First-principles data

A Zn atom (bonded to 3 O; 3.82 Å from the defect) at interstitial H (charge -1; as H on metal; nearest metals Ga at 1.6 Å, In at 2.2 Å, Zn at 3.5 Å, Zn at 3.8 Å and In at 4.0 Å) in amorphous InGaZnO4 of low density (4.75 g/cm³) was studied in LAK on r2SCAN geometries (remark: such values missed their lab check; a learned potential made the glass; usually not the lowest form at this charge), where its ⁶⁷Zn quadrupole coupling C_Q (eQV_zz/h) equals 52.1 MHz.